Computed values

We ran DFT-r2SCAN on Y5Fe2B6 (R-3m) and found that its asymptotic Curie temperature is 194 K.
When RbZn$_2$(HPO$_4$)(PO$_4$) (#2) (temperature: 300 K) is calculated with DFT-r2SCAN, the four-phonon share of heat-carrying phonon scattering in per cent is 13 and the percentage contribution of tunneling to thermal conductivity is 26.
We ran DFT-r2SCAN on Ca$_2$CrAl$_3$ (#194) and found that its η$_Q$(Al) is 0.21.
We ran r²SCAN+rVV10 on BaO-ended BaTiO$_3$(001) covered by Pt(111) and found that its separation between the metal and substrate slabs is 3.21 Å.